Calculated properties

TlGeI2Cl in Pm / r2SCAN+rVV10 / net magnetization: 0.0 μB per atom
NaAu2Bi in P6/mmm / r2SCAN+rVV10 / net magnetization: 0.0 μB per atom
Cs2LiSbS4 in I-42m / r2SCAN+rVV10 / net magnetization: 0.0 μB per atom
Ta2O5 (tantalum pentoxide) in I-4 / HSE06 / net magnetization: 0.0 μB per atom